Calculated properties

Ti₂SSeTe₂ (P3m1), (0001) in-plane biaxial strain of -3.6% / r²SCAN+rVV10 / lattice strain Δd/d_0 of the (0001) planes: 1.950 %
ScInN2 (R-3m), -1.5% biaxial strain in the (0001) plane / PBEsol / lattice strain Δd/d_0 of the (0001) planes: 0.807 %
ZnIn₄N₄S (R3m), (0001) in-plane biaxial strain of +1% / r2SCAN / lattice strain Δd/d_0 of the (0001) planes: -0.652 %
Pb₄SnTe₅ (R3̄m), (0001) in-plane biaxial strain of -3% / r2SCAN / lattice strain Δd/d_0 of the (0001) planes: 3.019 %
GaAl₃As₃Sb (P3m1), (0001) in-plane biaxial strain of -1.2% / HSE06 / lattice strain Δd/d_0 of the (0001) planes: 0.519 %
HfSSe (P3m1), -0.8% biaxial strain in the (0001) plane / r²SCAN+D3(BJ) / lattice strain Δd/d_0 of the (0001) planes: 0.341 %
MgZn₅S₄Se₂ (P3m1), (0001) in-plane biaxial strain of +2% / r2SCAN / lattice strain Δd/d_0 of the (0001) planes: -1.199 %
MgZnO₂ (P3m1), (0001) in-plane biaxial strain of +1% / r2SCAN / lattice strain Δd/d_0 of the (0001) planes: -1.205 %
CaMn₂As₂ (P3̄m1), (0001) in-plane biaxial strain of +2% / r2SCAN (remark: not the ground state) / lattice strain Δd/d_0 of the (0001) planes: -1.270 %
Cd₂ZnTe₃ (P3m1), (0001) in-plane biaxial strain of -0.5% / HSE06 / lattice strain Δd/d_0 of the (0001) planes: 0.353 %
SnPbGe₂Te₆ (P312), (0001) in-plane biaxial strain of -1% / r²SCAN+rVV10 / lattice strain Δd/d_0 of the (0001) planes: 0.359 %
Pt₃CuAl₂ (P3m1), (0001) in-plane biaxial strain of +2.4% / r2SCAN / lattice strain Δd/d_0 of the (0001) planes: -1.885 %